Calculated properties

| compound | symmetry | case | method | remark | result |
|---|---|---|---|---|---|
| SrLaPt2As2 | P-3m1 | - | AM05 | - | density of states within about 0.2 eV of the Fermi level 0.333 states/eV per atom |
| CoPt3Ni2 | C2/m | (100) surface, film thickness 12.9 Å | optB86b-vdW | doubtful: it includes the strain energy of another functional's geometry | surface energy 1.97 J/m² |
| ordered In0.75Ga0.25As0.5Sb0.5 | Pmm2 | Te at the Sb position (TeSb), 1 in every 8 substituted | r2SCAN meta-GGA | - | lattice constant a 4.444 Å; lattice constant b 8.799 Å; lattice constant c 6.235 Å; mean distance from the doped site to its 4 nearest neighbours 2.873 Å; change in volume per atom 0.845 % |
| NiZnAs | F-43m | Co at the Ni position (CoNi), 1 in every 8 substituted | HSE06 hybrid DFT | - | density of states within about 0.4 eV of the Fermi level 0.356 states/eV per atom |
| CaCu2GaGe | Imm2 | neutral Ge-on-Cu antisite (5-fold site), 25-atom cell, from the pure elements | HSE06 hybrid DFT | doubtful: it includes the strain energy of another functional's geometry | formation energy -0.39 eV |
| YCu4Zn2 | I4/mmm | (100) surface, film thickness 6.4 Å | HISS | - | work function 4.03 eV |
| Ba2Ca2SbBiS | I4mm | (100) surface, film thickness 7.8 Å | DFT (PBEsol) | - | work function 2.86 eV |
| Sc4Hf4Co3IrCu4 | P-43m | - | BEEF-vdW | doubtful: it includes the strain energy of another functional's geometry | formation energy -0.35 eV per atom |